First-principles data

ZnAg2Ba2O2Se2 (space group I4/mmm, #139) was studied in r²SCAN (remark: has imaginary modes; without LO-TO splitting), where its highest Γ-point phonon frequency equals 377 cm-1.